| Compound | Space group | System | Theory | Remark | Result |
|---|---|---|---|---|---|
| ZrGeO₄ | Cmmm | +0.8% biaxial strain in the (010) plane | rigid-ion Morse (force field) | - | E_strained − E_unstrained 3.218 meV atom⁻¹; ⟨σ_∥⟩ (tension positive) 5.720 GPa |
| SrZnP | C2/m | - | PET-OMat-S (machine-learned potential) | without LO-TO splitting | highest Γ-point phonon frequency 234 cm^-1 |
| BaGaSi | P-6m2 | - | GGA-PBEsol | - | near-Fermi-level density of states (DOS, window half-width ≈ 0.2 eV) 0.496 states/eV per atom; ⟨v_F⟩ 4.641 10⁵ m/s; polarization-averaged intraband plasma energy 3.552 eV; ab-plane unscreened plasma frequency 4.026 eV; free-carrier plasma energy in the c direction 2.332 eV; ⟨ρλ⟩ (orientational average) 20.80 10⁻¹⁶ Ω m² |
| ZrIrBi | F-43m | - | GGA-PBEsol | - | direction-averaged hole mass m_h (harmonic mean) 0.172 mₑ; G_VRH 61.59 GPa; polycrystalline Young's modulus (Hill) 162.3 GPa; C11 232.1 GPa; C12 106.3 GPa; C44 60.75 GPa |
| Mo₄AlGeC₂ | P-6m2 | - | PET-MAD-S 1.6 (machine-learned potential) | without LO-TO splitting | highest Γ-point phonon frequency 581 cm^-1 |
| Sc4Cu4O4SSe3 | P4mm | - | r2SCAN meta-GGA | doubtful | direction-averaged hole mass m_h (harmonic mean) 0.663 mₑ |
| ZnAlInTiO₆ | R3 | - | r2SCAN+D3(BJ) | - | V/N 10.4 Å3/atom |
| MgCdSeS | Pmm2 | -2.25% biaxial strain in the (001) plane, other dimensions held | r2SCAN meta-GGA | - | E_strained − E_unstrained 12.02 meV atom⁻¹; ⟨σ_∥⟩ (tension positive) -4.417 GPa |
| SrPb₅Se₆ | C2/m | at 1.5 GPa | HSE06 hybrid DFT | without LO-TO splitting | highest Γ-point phonon frequency 152 cm^-1 |
| MgThN₂ | Pmmn | - | HSE06 hybrid DFT | - | ΔH_f -1.28 eV per atom |
| VHfCN | P4/nmm | - | MACE-MPA-0 (machine-learned potential) | - | ΔH_f -1.08 eV per atom |
| Al₅NP₃As | R3m | - | optB88-vdW | doubtful: it includes the strain energy of another functional's geometry | ΔH_f -0.68 eV per atom |
| TaC | Cmcm | - | HSE06 hybrid DFT | - | softest optical mode frequency at q = 0 (negative if unstable) 149.1 cm^-1 |
| LiScAlBiO₆ | R3 | -1.5% uniaxial strain along [1-100] | DFT-LDA | - | calculated energy gap 1.36 eV |
| ordered Ge₀.₅Si₀.₅O₂ | I4₁md | - | GGA-PBEsol | without LO-TO splitting | highest Γ-point phonon frequency 878 cm^-1 |
| Zn₃CdO₂S₂ | C2 | +3% biaxial strain in the (001) plane | r2SCAN meta-GGA | - | softest optical mode frequency at q = 0 (negative if unstable) 80.04 cm^-1 |